DFT results

rhombohedral CoF$_{3}$ in R$\bar{3}$c (+5.4% shear deformation between [11$\bar{2}$0] and [0001]) was studied in MACE-MPA-0 (machine-learned potential), where its E$_{strain}$ equals 5.224 meV per atom and its shearing stress equals 2.261 GPa.

monoclinic MoN$_{4}$Ti$_{2}$V in Cm (biaxial ε$_{∥}$ = +3.6%, (010) plane) was studied in GFN1-xTB (tight binding), where its E$_{strain}$ equals 24.91 meV per atom and its mean in-plane normal stress in the tension-positive convention equals 10.97 GPa.

Zr3Ta5C8 in R-3m (-0.8% uniaxial strain along [0001]) was studied in MACE-MPA-0 (machine-learned potential), where its E$_{strain}$ equals 1.173 meV per atom and its uniaxial tensile stress (negative in compression) equals -3.987 GPa.

Ta2NbN3 in P-6 (+1% biaxial strain in the (10-10) plane) was studied in PET-OMAD-S (machine-learned potential), where its E$_{strain}$ equals 3.681 meV per atom and its mean in-plane normal stress in the tension-positive convention equals 5.258 GPa.

Within Stillinger-Weber (force field), Cd5S2SeTe2 in R3m (-2.25% uniaxial strain along [0001], other dimensions held) is found to have an E$_{strain}$ of 4.487 meV per atom and a uniaxial tensile stress (negative in compression) of -2.238 GPa.

cubic CsI$_{6}$RbSn in F$\bar{4}$3m (+0.75% uniaxial strain parallel to [111]) was studied in PBEsol+D3(BJ), where its E$_{strain}$ equals 0.189 meV per atom and its uniaxial tensile stress (negative in compression) equals 0.214 GPa.

Within PBEsol, rhombohedral Li$_{8}$O$_{6}$Pb in R$\bar{3}$ (+4.5% shear deformation between [1$\bar{1}$00] and [0001]) is found to have an E$_{strain}$ of 3.470 meV per atom and a shearing stress of 2.680 GPa.

rhombohedral ordered Hg$_{0.5}$Zn$_{0.5}$Se$_{0.5}$Te$_{0.5}$ in R3m (biaxial ε$_{∥}$ = -3%, (10$\bar{1}$0) plane) was studied in r2SCAN, where its E$_{strain}$ equals 13.97 meV per atom and its mean in-plane normal stress in the tension-positive convention equals -2.543 GPa.

SnGe in P63mc (+1.2% biaxial strain in the (11-20) plane) was studied in GFN1-xTB (tight binding), where its E$_{strain}$ equals 2.724 meV per atom and its mean in-plane normal stress in the tension-positive convention equals 1.249 GPa.

AlInGa6Sb8 in F-43m (+3% biaxial strain in the (110) plane, other dimensions held) was studied in PET-OMat-S (machine-learned potential), where its E$_{strain}$ equals 16.85 meV per atom and its mean in-plane normal stress in the tension-positive convention equals 2.720 GPa.

Within PBEsol, skutterudite IrSb$_{3}$ (+0.8% uniaxial strain parallel to [111]) is found to have an E$_{strain}$ of 0.710 meV per atom and a uniaxial tensile stress (negative in compression) of 1.152 GPa.

2H-S$_{2}$Sn in P$\bar{3}$m1 (-2.4% (0001) biaxial strain, out-of-plane dimension fixed) was studied in LDA, where its E$_{strain}$ equals 14.65 meV per atom and its mean in-plane normal stress in the tension-positive convention equals -4.824 GPa.

Within PET-OMAD-S (machine-learned potential), BaCaSb4 in Pm (-3% biaxial strain in the (100) plane) is found to have an E$_{strain}$ of 10.64 meV per atom and a mean in-plane normal stress in the tension-positive convention of -1.844 GPa.

cubic ordered CdTe$_{0.25}$S$_{0.75}$ in P$\bar{4}$3m (+2.4% uniaxial strain parallel to [111]) was studied in PET-MAD-S 1.6+D3(BJ) (machine-learned potential), where its E$_{strain}$ equals 2.842 meV per atom and its uniaxial tensile stress (negative in compression) equals 1.397 GPa.

Within PBEsol, triclinic B$_{6}$Ba$_{3}$Ge$_{2}$O$_{16}$ in P$\bar{1}$ (biaxial ε$_{∥}$ = -1%, (001) plane) is found to have an E$_{strain}$ of 1.350 meV per atom and a mean in-plane normal stress in the tension-positive convention of -1.744 GPa.

Within LDA, Ge2STe in Pm (-0.8% biaxial strain in the (001) plane) is found to have an E$_{strain}$ of 1.195 meV per atom and a mean in-plane normal stress in the tension-positive convention of -0.977 GPa.